Computed values

an O vacancy with 2 N in place of 2 O beside it near the interface of orthorhombic Hf0.5Zr0.5O2(100) on amorphous Al2O3, 0.0 Å into the amorphous Al2O3 from interface 1 | DFT-r2SCAN (remark: one site in one model; the glass itself may hold the carrier; the defect moves or rebonds away from this site; includes a wider rearrangement of the stack; the same calculation in HSE06 missed its lab check) | CTL (0/-1) relative to the o-Hf<sub>0.5</sub>Zr<sub>0.5</sub>O<sub>2</sub> VBM: 4.08 eV | CTL (-1/-2) relative to the o-Hf<sub>0.5</sub>Zr<sub>0.5</sub>O<sub>2</sub> VBM: 4.17 eV
an O vacancy near the interface of orthorhombic Hf0.5Zr0.5O2(100) on amorphous SiO2, 5.9 Å into the orthorhombic Hf0.5Zr0.5O2 from interface 1 | TASK (remark: one site in one model; the same calculation in HSE06 missed its lab check) | CTL (+2/+1) relative to the o-Hf<sub>0.5</sub>Zr<sub>0.5</sub>O<sub>2</sub> VBM: 3.18 eV | CTL (+1/0) relative to the o-Hf<sub>0.5</sub>Zr<sub>0.5</sub>O<sub>2</sub> VBM: 3.70 eV | CTL (0/-1) relative to the o-Hf<sub>0.5</sub>Zr<sub>0.5</sub>O<sub>2</sub> VBM: 4.63 eV | CTL (-1/-2) relative to the o-Hf<sub>0.5</sub>Zr<sub>0.5</sub>O<sub>2</sub> VBM: 4.66 eV